Computed values

Rb₂PdP₂ (space group Cmcm) by DFT-HSE06 → lattice thermal conductivity (LTC) along the highest-LTC direction, HSE06-BTE, 300 K 1.22 W/mK
trirutile MgSb₂O₆ by DFT-HSE06 → lattice thermal conductivity (LTC) along the highest-LTC direction, HSE06-BTE, 300 K 32.16 W/mK
stannite Cu2CdSnS4 (space group I-42m) by DFT-HSE06 → lattice thermal conductivity (LTC) along the highest-LTC direction, HSE06-BTE, 300 K 6.66 W/mK
Pb₂PtO₆ (space group P4₂/mnm), temperature: 300 by DFT-HSE06 → lattice thermal conductivity (LTC) along the highest-LTC direction, HSE06-BTE, 300 K 11.47 W/mK, isotopically pure mean κL at room temperature (HSE06, BTE) 11.36 W/mK, 4ph share of the total scattering rate of heat-carrying phonons at room temperature (HSE06 phonon BTE) 10.7 %, Λ50 at room temperature (phonon BTE, HSE06) 36.6 nm, HSE06 lattice thermal conductivity in the a direction at room temperature from the phonon BTE 11.47 W/mK, lattice thermal conductivity along the b axis at room temperature from the Boltzmann transport equation with HSE06 11.47 W/mK
BaSb₂O₆ (space group P3̄1m), temperature: 300 by DFT-HSE06 → lattice thermal conductivity (LTC) along the highest-LTC direction, HSE06-BTE, 300 K 10.87 W/mK, isotopically pure mean κL at room temperature (HSE06, BTE) 8.60 W/mK, 4ph share of the total scattering rate of heat-carrying phonons at room temperature (HSE06 phonon BTE) 8.2 %, Λ50 at room temperature (phonon BTE, HSE06) 25.5 nm, HSE06 lattice thermal conductivity in the a direction at room temperature from the phonon BTE 10.87 W/mK, lattice thermal conductivity along the b axis at room temperature from the Boltzmann transport equation with HSE06 10.87 W/mK
InGeSe (space group R-3m), temperature: 300 by HSE06+D3 → lattice thermal conductivity (LTC) along the highest-LTC direction, HSE06-BTE, 300 K 16.61 W/mK, isotopically pure mean κL at room temperature (HSE06, BTE) 12.57 W/mK, 4ph share of the total scattering rate of heat-carrying phonons at room temperature (HSE06 phonon BTE) 14.0 %, Λ50 at room temperature (phonon BTE, HSE06) 89.1 nm, HSE06 lattice thermal conductivity in the a direction at room temperature from the phonon BTE 16.61 W/mK, lattice thermal conductivity along the b axis at room temperature from the Boltzmann transport equation with HSE06 16.61 W/mK
Ca₂Zr₃O₈ (space group C2/m) by DFT-HSE06 → lattice thermal conductivity (LTC) along the highest-LTC direction, HSE06-BTE, 300 K 7.42 W/mK
Sr₂Ta₂O₇ (space group Fd3̄m) by DFT-HSE06 → lattice thermal conductivity (LTC) along the highest-LTC direction, HSE06-BTE, 300 K 4.74 W/mK